Simulation summary

1. Cd₆Zn₄Se₂TeS₇ [Pm, monoclinic]: MACE-MPA-0 (machine-learned potential) bulk elastic modulus 48 GPa
2. (11-20) Zr₂WVC₄ surface [R3m, rhombohedral], 6.3 Å film: N12 (remark: doubtful: it includes the strain energy of another functional's geometry) γ_surf 2.90 J/m²
3. ScTlGeBr6 [P312]: DFT (r2SCAN) harmonic mean of the directional hole effective masses 2.414 m_0
4. (100) In₂GaP₂Sb surface [I-4m2, tetragonal], 4.2 Å film: hybrid DFT (HSE06) E_vac − E_CBM 3.66 eV
5. CsRbK₄Br₆ [C2/m, monoclinic]: PET-MAD-S 1.6 (machine-learned potential) bulk elastic modulus 13 GPa
6. hexagonal Li₃Sb: r2SCANh theoretical largest gap near EF 1.265 eV, theoretical electronic gap between occupied and empty levels 1.265 eV; vs lab value: band gap = 1.0 eV (hexagonal, n-type photocathode)
7. (11-20) CaLaPd₄Ge₂ surface [P-6m2, hexagonal], 10.9 Å film: hybrid DFT (HSE06) (remark: doubtful: it includes the strain energy of another functional's geometry) γ_surf 1.08 J/m²
8. ADP (H₆PNO₄) [I-42d, tetragonal], germanium substituting for phosphorus, 1 in 4: DD-RSH-CAM (remark: doubtful: the cell's symmetry or starting geometry may have kept it from a lower structure) largest single-site spin moment (m_max) 0.263 Bohr magnetons